[RPBE] O diffusion along the Σ13 (431)[-111] symmetric tilt grain boundary in bcc Mo (remark: the same calculation in r2SCAN missed its lab check; the saddle lies below the minimum in this method, so it's no true barrier): activation energy in the easiest direction minus the bulk value = 0.82 eV, ΔQ + E_seg for the direction of lowest activation energy, with ΔQ = Q_gb − Q_bulk = -1.34 eV
[GGA-PBEsol] Ta diffusion along the Σ9 (221)[1-10] symmetric tilt grain boundary in fcc Cu (remark: the same calculation in r2SCAN missed its lab check; may depend on the cell's width): activation energy in the easiest direction minus the bulk value = -0.73 eV, ΔQ + E_seg for the direction of lowest activation energy, with ΔQ = Q_gb − Q_bulk = -1.05 eV
[RPBE] self-diffusion along a grain boundary in fcc Ag (Σ9 symmetric tilt, plane (221), axis [11̄0]) (remark: the same calculation in r2SCAN missed its lab check; may depend on the cell's width): activation energy in the easiest direction minus the bulk value = -0.60 eV
[GGA-PBEsol] Pd diffusion along the Σ9 (221)[1-10] symmetric tilt grain boundary in fcc Au (remark: the same calculation in r2SCAN missed its lab check; may depend on the cell's width): activation energy in the easiest direction minus the bulk value = -0.45 eV, ΔQ + E_seg for the direction of lowest activation energy, with ΔQ = Q_gb − Q_bulk = -0.42 eV